Calculated properties

According to TASK on r2SCAN+rVV10 geometries, WS2 (2H polytype, P63/mmc) containing 3.7×10²⁰ F atoms per cm³ on 1% of its S lattice sites (bulk layered crystal, periodic array of neutral dopants, at the undoped r2SCAN+rVV10 lattice, site symmetry m, no spin-orbit coupling) (remark: not checked against measurements; another form is close in energy, and other methods may prefer it) has a height of the conduction valley at 0.25 of the K-to-H distance above the conduction band minimum in the pristine host of 0.023 eV and a change upon doping in the energy offset from the CBM of the conduction valley at fractional position 0.25 on the path from K to H of 0.007 eV.

According to DD-r2SCAN, a Se-vacancy complex (Va(C)–Se(C)) in cubic diamond (C) (in the lowest form on its migration path) (remark: depends on the cell's size; a rival form or path lies close; the same calculation in r2SCAN missed its lab check) has a relaxation volume of the defect with charge 0 of 4.8 Å3.

At the PBEsol on r2SCAN+rVV10 geometries level, an MFM capacitor at V = 0 (film: Pca21 Hf0.5Zr0.5O2 (001), both electrodes: TiN (111) with N termination) (8 cation planes thick, ordered alloy, rock-salt TiN strained to fit the film, abrupt single-domain model, polarization counted from cubic fluorite, with 1 O added for each outermost cation at its top interface) (remark: not checked against measurements; an electrode reconstructed; sensitive to spin) shows a difference in average electron barrier height of the two interfaces (polarization up minus down) of -1.72 eV.

According to r2SCAN, an O atom (bonded to 1 In and 2 Zn at 1.82 to 2.14 Å) in amorphous mixed oxide of indium, gallium and zinc in the atomic proportions 1:1:2 (defect-free, quenched sample 8) (remark: such values missed their lab check; a learned potential made the glass) has a ¹⁷O NMR quadrupolar coupling parameter C_Q of 3.82 MHz and a ηQ of 0.34.

At the LDA level, Be and Ti co-doped wurtzite GaN (8.33% and 8.33% of cation sites, respectively) (stress-free, one quasi-random Ga40Be4Ti4N48 cell, uniform polarization reversal through the layered hexagonal structure) (remark: not checked against measurements) shows a transition-state energy for polarization switching, relative to the initial polar state of 366.2 meV per formula unit, a relative energy of the reversed state (initial state = 0, dopants not redistributed) of -2.2 meV per formula unit and a spontaneous polarization Ps (half the switched charge along c) of 136.8 μC/cm².

At the ωB97M-V/SMD//B3LYP-D4 level, the second intermediate in the aqueous cleavage of the Ge-O bond of Ge(OH)2F-OSiH3 (a cluster model of SiGe's oxide) by OH⁻ (3 further explicit waters, etchant at 1 mol/L, associative path; at this point: adduct) shows a Wiberg bond order (WBO) of the germanium–oxygen bond to the leaving group of 0.68, a net atomic charge of the germanium centre from intrinsic atomic orbitals of 1.76 e and an IAO atomic charge on the departing O atom of -0.99 e.

According to HSE06, Sc,V-codoped polar orthorhombic Hf0.5Zr0.5O2 (Pca2₁) with 9.38% Sc and 9.38% V on the cation sites (stress-free, one quasi-random Hf13Zr13Sc3V3O64 cell, single domain, axis 1 the long one and 3 along the polarization as counted from fluorite) (remark: not checked against measurements) has a stiffness matrix element C11 of 277 GPa, a stiffness matrix element C22 of 351 GPa, a stiffness matrix element C33 of 366 GPa, a stiffness matrix element C23 of 120 GPa, a stiffness matrix element C13 of 72 GPa and a stiffness matrix element C12 of 100 GPa.

According to RPBE on rescaled r2SCAN geometries, interstitial N in hexagonal Re (space group P6_3/mmc) (under 1 bar each of NH3 and H2, if no compound forms) (remark: the same calculation in r2SCAN missed its lab check on heats of solution) has a log10 of the nitrogen solubility (atoms per host atom) at 100 °C of -15.2, a log10 of the nitrogen solubility (atoms per host atom) at 400 °C of -8.0 and a log10 of the nitrogen solubility (atoms per host atom) at 800 °C of -4.4.

At the r2SCAN-D4/SMD//B3LYP-D4 with no outer waters level, the aqueous conversion of [Sn(SO4)(OH)(H2O)2]⁻ (distorted seesaw, singlet, ligand bound by 1 sulfuryl O) to [Sn(SO4)(OH)(H2O)]⁻ (trigonal pyramidal, singlet, ligand bound by 1 sulfuryl O) (balanced by liquid water; ligand, in any protonation state: sulfate) (remark: not checked against measurements) shows a standard Gibbs energy difference (products − reactants) at 25 °C of -8.2 kJ mol⁻¹.

According to optB86b-vdW on r2SCAN geometries, substitutional Re on the Al site in cubic NiAl (space group Pm-3m) (remark: not checked against measurements) has a heat of solution of rhenium (references: bulk Re and bulk Al) of 2.63 eV.

According to r2SCAN+rVV10//rev-vdW-DF2, Sc(CH3NCH2) on the Sc/Si-terminated ScSi(010) surface (c < a < b setting) (remark: the same calculation in rev-vdW-DF2 missed its lab check) has a ΔE_form (ref. Sc(s), CH4(g), NH3(g), H2(g)) of 1.28 eV.

According to r2SCAN, ZnTe (F-43m) at a substitutional I doping level of 2.8×10²⁰ cm⁻³ (Te-site dopant fraction x = 1.56%) (periodic array of neutral dopants, at the undoped r2SCAN+rVV10 lattice, no spin-orbit coupling) (remark: not checked against measurements; the sampled k-points may miss some valleys) has a Fermi level position above the CBM (pristine host, same electron density, compensating jellium) of 0.485 eV.